VMo7 in P4/mmm by r²SCAN -> width of hyperbolic range 0.00 eV, mean interband ε2 from 800 to 2500 nm 27
V4MoMn in P4/mmm by r²SCAN -> width of hyperbolic range 0.00 eV, mean interband ε2 from 800 to 2500 nm 50
Ir2CuSn4 in R-3m by r²SCAN -> width of hyperbolic range 0.00 eV, mean interband ε2 from 800 to 2500 nm 31
ScPtZn3 in P21/m by r²SCAN -> width of hyperbolic range 0.00 eV, mean interband ε2 from 800 to 2500 nm 40
Na4AuTl in Fmmm by r²SCAN -> width of hyperbolic range 0.00 eV, mean interband ε2 from 800 to 2500 nm 30
Mg3ZnSn3 in Cmmm by r²SCAN -> width of hyperbolic range 0.00 eV, mean interband ε2 from 800 to 2500 nm 43
WCrRuPt in Pmmm by r²SCAN -> width of hyperbolic range 0.00 eV, mean interband ε2 from 800 to 2500 nm 58
Ba2AuZn5 in Cmcm by r²SCAN -> width of hyperbolic range 0.00 eV, mean interband ε2 from 800 to 2500 nm 54